| crystal | symmetry | system | method | K_0 [GPa] |
|---|---|---|---|---|
| As2TeSeBr2 | Pm | - | PET-OMat-S+D3(BJ) (machine-learned potential) | 22 |
| ZrMgSe₂ | P6₃/mmc, no. 194 | - | MACE-MPA-0+D3(BJ) (machine-learned potential) | 102 |
| Al₈Pd₇Ag | Cm, no. 8 | - | PET-OMat-S (machine-learned potential) | 113 |
| AgSbF4 | P4/mmm | - | PET-MAD-S 1.6+D3(BJ) (machine-learned potential) | 88 |
| PtSrAs₂ | Cmcm, no. 63 | - | PET-OMat-S (machine-learned potential) | 79 |
| Mo₉TiZr₂ | Immm, no. 71 | - | SevenNet-l3i5 (machine-learned potential) | 203 |
| BaTiP2 | R-3m | - | HSE06 | 76 |
| InKCl₃ | R3, no. 146 | - | PET-MAD-S 1.6+D3(BJ) (machine-learned potential) | 20 |
| Ag2ZnSnS3Te | Cm | - | MACE-MPA-0 (machine-learned potential) | 43 |
| Co3Pd2Si5 | P4/mmm | on the lattice of Co3Ni2Si5 | PBEsol | 329 |
| PtCo₂La₆ | P3̄1m, no. 162 | cell parameters taken from La₆Co₂Ni | r²SCAN | 24 |
| InPd₃Sc₄ | R3̄m, no. 166 | - | PET-OMat-S (machine-learned potential) | 96 |